Computed values

r²SCAN run on Ca₂Pt₃AuGe₄ (P4̄m2) finished: states at the Fermi level = 0.37 per eV per atom